Simulation summary

Formula & Symmetry & System & Functional & Energy of formation [eV per atom] \\
\hline
Cr3F7 & Cmcm & - & r2SCAN+U & -2.81 \\
Pd$_3$PtPb$_2$Bi$_2$ & Cm, No. 8 & - & r²SCAN & -0.27 \\
La$_6$Mg$_7$Ag$_5$ & P$\bar{6}$2m, No. 189 & - & r²SCAN & -0.23 \\
CaRhSn$_2$ & Cmcm, No. 63 & - & r²SCAN & -0.70 \\
Cs$_2$Ti(TeO$_3$)$_3$ & P6$_3$/m, No. 176 & - & r2SCANh & -1.73 \\
RbKPb$_2$S$_3$ & P$\bar{1}$, No. 2 & - & r2SCAN+rVV10 & -0.96 \\
PbLuAuS$_3$ & Cmc2$_1$, No. 36 & - & rev-vdW-DF2 & -1.07 \\
Ta$_3$Ni$_5$Ga$_6$ & P3m1, No. 156 & spin-unpolarized & r2SCAN+rVV10 & -0.36 \\
LiRhGe$_2$O$_6$ & C2/c, No. 15 & - & r²SCAN & -1.65 \\
Rb$_2$CoO$_3$ & Cmcm, No. 63 & - & HSE & -1.29 \\
Tl2CuAu3Se3 & P2/c & - & r2SCAN+rVV10 & -0.23 \\
ordered In$_{0.5}$Al$_{0.5}$P & I$\bar{4}$2d, No. 122 & - & r2SCANh & -0.59 \\
MnPdGe & P$\bar{6}$2m, No. 189 & - & r²SCAN & -0.40 \\
Cs2ZnSn & I4/m & - & r²SCAN & -0.20 \\
K2W3Mo3Se6 & Pm & - & r2SCAN+rVV10 & -0.72 \\
KMnFeTe$_3$ & Cmcm, No. 63 & - & r²SCAN & -0.58 \\
In$_2$TiBr$_6$ & Fm$\bar{3}$m, No. 225 & - & GGA-PBE & -0.97 \\
platinum manganese (MnPt) & Imma, No. 74 & - & r²SCAN & -0.74 \\
RbMn2P2 & I4/mmm & - & r²SCAN & -0.67 \\
antimony(III) oxyfluoride (SbOF) & P2$_1$/m, No. 11 & - & GGA-PBE & -1.69 \\
K3Fe2(PO4)3 & C2/c & - & r2SCAN+U & -2.38 \\
TlLaOSe & C2/m, No. 12 & - & r²SCAN & -2.19 \\
(SCl3)(SO3Cl) & P3m1 & - & r2SCAN+D4 & -0.66 \\
GdZnBr$_5$ & I$\bar{4}$, No. 82 & - & r²SCAN & -1.61 \\
Tc$_2$N & P6$_3$/mmc, No. 194 & - & GGA-PBEsol & -0.25 \\
Li$_2$HgS$_2$ & P$\bar{4}$m2, No. 115 & - & r²SCAN & -0.96 \\
Re$_3$Te$_2$Cl$_5$ & I$\bar{4}$, No. 82 & - & r2SCAN+rVV10 & -0.63 \\
Lu$_3$PdPt$_2$Sn$_3$ & P$\bar{6}$2m, No. 189 & - & r²SCAN & -1.06 \\
BeIn$_2$Te$_4$ & I$\bar{4}$, No. 82 & - & rev-vdW-DF2 & -0.30 \\
NbNS & Pmmn, No. 59 & - & r2SCAN+rVV10 & -1.05 \\
Li$_3$ZrPd$_4$ & Im$\bar{3}$m, No. 229 & - & r²SCAN & -0.50 \\
CeW2CN2 & C2/m & - & GGA-PBE & -0.58 \\